Calculated properties

monoclinic zirconium(IV) oxide in No. 14, Nb_Zr–Sr_Zr pair, charge -2, spin 1/2, about C1 symmetry, nucleus: Nb with 7 O at 1.94 to 2.29 Å, part of the defect and with the most spin
functional: HSE06 hybrid DFT
remark: not checked against measurements
eQV_zz/h of the ⁹³Nb nucleus: -111 MHz
ηQ: 0.68

monoclinic HfO2 in P21/c, Ca on Hf's site next to Nb on Hf's site, charge 0, spin 1/2, about C1 symmetry, nucleus: Nb with 7 O at 1.86 to 2.32 Å, part of the defect, 3.73 Å from the atom with the most spin
functional: DD-PBE0 on HSE06 geometries
remark: not checked against measurements; this charge is never the stable one
eQV_zz/h of the ⁹³Nb nucleus: -73.8 MHz

4H-SiC in P63mc, Nb on Si's site, 4H polytype, charge 0, spin 1/2, on the quasi-cubic site of Si, about C1 symmetry, nucleus: Nb with 4 C at 2.02 to 2.12 Å, part of the defect and with the most spin
functional: r2SCAN on HSE06 geometries
remark: not checked against measurements; not fully relaxed
eQV_zz/h of the ⁹³Nb nucleus: -50.1 MHz